Simulation summary

a-Ga-Zn-O (cation ratio Ga:Zn = 5:1), Zn atom (bonded to 4 O; 3.74 Å from the defect) at an O vacancy holding one H (charge -1; as H on metal; the missing O was bonded to 3 Ga; nearest metals Ga at 1.6 Å, Ga at 1.7 Å, Ga at 2.1 Å, Ga at 3.2 Å and Ga at 3.6 Å); r²SCAN (remark: such values missed their lab check; a learned potential made the glass; metals trap two of the electrons; the sign means little, as η is near 1); ⁶⁷Zn NQCC (C_Q) 17.6 MHz; η (EFG) 0.99
a-InGaZnO (In:Ga:Zn = 2:1:2), Zn atom (bonded to 4 O at 1.94 to 2.05 Å) (the lower in coupling of 2 such), quenched sample no. 5, free of defects; r²SCAN (remark: such values missed their lab check; a learned potential made the glass); ⁶⁷Zn NQCC (C_Q) 13.5 MHz; η (EFG) 0.63
WSi2 [I4/mmm], interstitial C, most stable site, C next to 3 Si and 2 W; r²SCAN; net Bader charge of carbon -2.51 e; C Bader volume 11.3 Å3
Ru(0001) with a quarter monolayer of atomic oxygen adsorbed at hcp hollows in a (2×2) arrangement, C atom (in C2H5Zn; bonded to 2 H, C and Zn) of reacted ZnEt2 (split into C2H5Zn (on Ru) and C2H5 (on Ru)), adsorption density 0.57 nm⁻²; PBEsol ΔSCF on r2SCAN+rVV10 geometries (remark: its lab check passed, but had no case like this; other products may be lower); C 1s BE (vs. E$_{F}$, one-point calibration to experiment) 283.21 eV
gaseous ScCl2(OtBu), name: (tert-butoxo)dichloroscandium; ωB97M-V without VV10//ωB97X-D3(BJ); μ 3.81 D
clean rutile SnO$_{2}$(110), ordered monolayer of the sulfonic acid C12H26O3S (R-SO3H → RSO3* + H*, R = dodecyl, H* on a surface anion), areal density 4.66 nm⁻², 2-molecule supercell; BEEF-vdW on rev-vdW-DF2 geometries (remark: this kind of calculation missed its lab check; sensitive to the slab's thickness; such changes were mostly too negative; not every molecule is bonded to the surface); surface-dipole contribution to the work function change on coating (vacuum-level step, no band bending) -1.14 eV
bulk CaF2 [Fm-3m], etch reaction CaF2(s) + HI(g) → CaFI(g) + HF(g); rev-vdW-DF2//r2SCAN+rVV10 (remark: only r2SCAN+rVV10 has a lab check's verdict); overall ΔE per removed atom 3.90 eV
a-In-Zn-O (cation ratio In:Zn = 1:2), O atom (bonded to 1 In and 3 Zn; 2.58 Å from the defect) at an O vacancy (charge 0; the missing O was bonded to 4 Zn; nearest metals Zn at 1.4 Å, Zn at 1.6 Å, Zn at 1.7 Å, Zn at 2.3 Å and Zn at 3.1 Å); r²SCAN (remark: not checked against measurements; a learned potential made the glass; with the core hole its sign may differ); initial-state O 1s core-level binding energy shift relative to the O average in the defect-free film 0.13 eV; O 1s binding energy shift without final-state effects, relative to the same atom in the absence of the defect 0.11 eV
tetragonal strontium titanate, Al–H defect pair (Al$_\text{Ti}$–H$_\text{i}$), net charge 0 e; r²SCAN (remark: such values missed their lab check); O 1s core-electron binding energy shift ΔCEBE referenced to defect-free bulk (initial-state model, mean of 2 atoms at a distance of 3.6 Å from the defect centre) -0.03 eV; initial-state shift in O 1s core-electron binding energy (ΔCEBE) from its perfect-crystal value, for a single atom 3.8 Å from the defect center -0.04 eV; initial-state shift in O 1s core-electron binding energy (ΔCEBE) from its perfect-crystal value, for a single atom 4.9 Å from the defect center 0.37 eV
Ge(110), with one H on each top Ge atom, etch step (*Ge)(*GeH)2GeI + I(g) → (*GeH)2GeI2 + *Ge• (I• breaking the Ge-Ge back bond), 1.36 nm² cell; transition-state theory on rev-vdW-DF2//r2SCAN+rVV10 (remark: r2SCAN+rVV10 missed its lab check on barriers; semilocal DFT tends to lower or remove radicals' barriers); log10 of the rate constant (s⁻¹) from the adsorbed state at 25 °C 8.6; log10 of the rate constant (s⁻¹) from the adsorbed state at 250 °C 10.4; log10 of the rate constant (s⁻¹) from the adsorbed state at 600 °C 11.4
gaseous Pt(CH3O)F5; ωB97M-V//ωB97X-D3(BJ) (remark: the singlet is spin-contaminated, so the true gap may be twice this; a species has a lower, rearranged form; strong spin-orbit coupling is left out); E(singlet) − E(triplet) 2.7 kJ/mol
h-boron nitride [P6$_{3}$/mmc], Si–H defect pair (Si$_\text{B}$–H$_\text{i}$), at the measured lattice, charge 0, atom: N with 2 B at 1.43 Å and 1 Si at 1.68 Å, 1.7 Å from the defect; r2SCAN ΔSCF (remark: such values missed their lab check); N 1s core-level shift relative to the perfect crystal -0.36 eV; initial-state contribution to the N 1s core-level shift relative to the perfect crystal -0.39 eV; screening contribution to the N 1s binding-energy shift with respect to the pristine crystal 0.03 eV
wurtzite aluminum nitride, Mn dopant on an Al site (Mn$_\text{Al}$), charge 0, spin 2, about C3v symmetry, nucleus: N with 3 Al at 1.86 to 1.89 Å and 1 Mn at 1.99 Å, 1.99 Å from the atom with the most spin, mean of 3 alike; r2SCAN on HSE06 geometries; ¹⁴N quadrupole coupling constant e²qQ/h 0.61 MHz; Voronoi atomic spin population ρ 0.081 electrons
GaSb:Si (F-43m, N_Si = 5.5×10²⁰ cm⁻³, 3.12% of Sb sites), periodically repeated neutral impurity, at the pure host's r2SCAN+rVV10 lattice constants, SOC not included; r²SCAN (remark: not checked against measurements); E$_{V}$ − E$_{F}$ 0.250 eV; distance of the Fermi level below the bottom of the conduction band 0.756 eV
monoclinic ZrO2 [P21/c], Ga on Zr's site next to Ga on Zr's site, charge -2; r²SCAN; Q_Zr (Bader, single atom at r = 3.0 Å from the defect centre) 2.66 e; Q_O (Bader, single atom at r = 3.1 Å from the defect centre) -1.31 e; Q_O (Bader, single atom at r = 3.3 Å from the defect centre) -1.31 e; Q_O (Bader, single atom at r = 3.8 Å from the defect centre) -1.36 e; ⟨q$_{Bader}$⟩ over 2 O atoms at 3.9 Å from the defect centre -1.31 e; Q_Zr (Bader, single atom at r = 3.9 Å from the defect centre) 2.65 e
argutite (germanium dioxide), Al–vacancy defect pair (Al$_\text{Ge}$–V$_\text{O}$), most favourable atomic arrangement for each defect charge; HSE06 (remark: not checked against measurements); minimum principal component of the elastic dipole tensor, charge state +1, Fermi level at the valence band maximum (positive for expansion) -5.5 eV; intermediate principal value of the elastic dipole tensor (positive = expansive) for charge state +1, Fermi level at the VBM 3.2 eV; maximum eigenvalue of the elastic dipole tensor P$_{ij}$ for q = +1 and E$_{F}$ = E$_{VBM}$ (positive = expansive) 9.4 eV
H_O (one H on an O site) in amorphous In-W-Zn oxide with In:W:Zn = 3:1:2, average over sites; HSE06 (remark: a learned potential made the glass; not checked against measurements; the RPA puts such levels lower in energy; single trapped electrons weren't searched, and may be lower in hybrids; at some sites another trap is over 1 eV lower); (−/+) level's depth below the conduction band minimum -0.15 eV; +1/-1 defect level depth below the conduction band edge (positive = below E$_{C}$), after any hop to a lower-energy site in each charge state -0.35 eV
cubic CoAl (cobalt aluminide) [Pm$\bar{3}$m], under [100] uniaxial compressive stress; GGA-PBEsol; true compressive stress at 0.8% compression 1.96 GPa; true compressive stress at 2% compression 5.41 GPa; true compressive stress at 4% compression 11.9 GPa; true compressive stress at 6% compression 19.5 GPa
m-hafnium oxide, Nb–H defect pair (Nb$_\text{Hf}$–H$_\text{i}$), charge +1, spin 1/2, about C1 symmetry, nucleus: Hf with 7 O at 2.04 to 2.24 Å, 3.38 Å from the atom with the most spin; HSE06 (remark: hardly checked against measurements for such a metal; the isotropic part lacks core polarization); ¹⁷⁷Hf HFC principal value A$_{ii}$ (lowest in magnitude) 17.5 MHz; ¹⁷⁷Hf HFC principal value A$_{ii}$ (second largest in magnitude) 18.5 MHz; largest-magnitude principal value of the ¹⁷⁷Hf hyperfine tensor 19.1 MHz
hexagonal VN (vanadium nitride) [P$\bar{6}$m2], migration of the Re interstitial; r²SCAN; QTAIM charge of Re in the ground-state configuration 1.33 e; m_Re, lowest-energy state 0 μ_B; ground-state relaxation volume 21.8 Å3; shortest Re-N distance in the lowest-energy state 2.04 Å
a-InGaZnO (In:Ga:Zn = 2:1:3), In atom (bonded to 6 O at 2.09 to 2.35 Å), quenched sample no. 7, free of defects; HSE06 on r2SCAN geometries (remark: such values missed their lab check, which had only other elements; a learned potential made the glass); QCC C_Q for In-115 177 MHz
reaction RuCl2(CO)3* → RuCl2(CO)2* + CO* on Ru/Si-terminated CsCl-type RuSi(110) precovered with 4.1 I per nm², 0.97 nm² surface supercell; rev-vdW-DF2 (remark: this method missed its lab check on clean surfaces' barriers; it binds differently on the clean surface); difference in gas-referenced transition-state energy between the covered and clean surfaces (covered − clean) 2.36 eV
bilayer of SnSSe (S-Sn-Se from the bottom) on SnSSe (Se-Sn-S from the bottom) in AcB CaB stacking, anion positions in capital letters, lowest atomic plane first; LDA (remark: not checked against measurements); interlayer distance between facing atomic planes 2.681 Å; electrostatic potential offset between vacuum plateaus (top minus bottom) -49.6 mV; interlayer shear mode of rigid layers 22.3 cm^-1; rigid-layer compressional mode frequency 32.1 cm^-1; change in average atomic-site electrostatic potential from the bottom layer to the top layer -54.1 mV
4H-silicon carbide, Si–Si defect pair (Si$_\text{C}$–Si$_\text{C}$), 4H polytype, charge +2, on the C site with 4 Si at 1.88 to 1.90 Å, atom: Si with 5 Si at 2.18 to 2.55 Å, part of the defect; r2SCAN ΔSCF (remark: such values missed their lab check; the frozen core may make Si's shifts 10 to 20% too large); Si 2p core-level shift with respect to the site-averaged pristine bulk value -1.02 eV; initial-state Si 2p binding-energy shift with respect to the Si site average in the pristine crystal -0.48 eV; core-hole screening component of the Si 2p XPS chemical shift with respect to the mean over silicon sites in the defect-free crystal -0.54 eV